Calculated properties

Li2GeO3 (lithium metagermanate) in Cmc2_1, (010) in-plane biaxial strain of +1% by PET-OMat-S+D3(BJ) (machine-learned potential) -> strain energy per atom 0.969 meV atom⁻¹, average in-plane stress (σ_xx + σ_yy)/2 (tensile > 0) 1.467 GPa
Mg2SnGeN4 in Pc, -2% [001] uniaxial strain by DFT (PBE) -> harmonic average of the effective mass of holes over crystal directions 0.533 m_0
CoNiAu2Sn4 in P2/m, (100) in-plane biaxial strain of +2% by PET-OMat-S (machine-learned potential) -> volume 21 Å³/atom
SnGeO3 in C2/m by PBE0@PBE -> computed minimum direct energy gap 2.319 eV
Ta5CrC3Si3 in Cm by SevenNet-0 (machine-learned potential) (remark: without LO-TO splitting) -> ω_max(Γ) 625 1/cm
AlAgCu2 in P2/m by SevenNet-l3i5 (machine-learned potential) -> formation energy from the elements -0.1 eV/atom
Pb2Mg2SeTe3 in Pmmm by r2SCAN meta-GGA -> formation energy from the elements -0.7 eV/atom
CoNiGeSi in P2_1/m, +0.75% [001] uniaxial strain by DFT (PBE) -> longest center-to-vertex distance in the Si coordination polyhedron 2.394 Å
Hg2Zn2S3Se in P3m1 by PET-OMAD-S (machine-learned potential) -> single-crystal elastic constant C44 19.54 GPa, Poisson's ratio (Voigt–Reuss–Hill average) 0.346, longitudinal wave velocity of the polycrystalline aggregate 3.731 km/s, shear sound speed (polycrystalline) 1.810 km/s, Debye temperature from elastic constants 213.2 K
Ni3B in Pnma by SCAN -> mean density of states in a window of roughly ±0.4 eV centred on E_F 0.845 states/eV per atom
CoVO4 in Cmmm, (100) in-plane biaxial strain of +2% by DFT (PBE) -> mean density of states in a window of roughly ±0.2 eV centred on E_F 0.556 states/eV per atom, average in-plane stress (σ_xx + σ_yy)/2 (tensile > 0) 10.06 GPa
Mg3SbBi in P3m1, +1.6% biaxial strain parallel to (0001), zero out-of-plane strain by DFT (PBEsol) -> strain energy per atom 4.382 meV atom⁻¹, average in-plane stress (σ_xx + σ_yy)/2 (tensile > 0) 1.581 GPa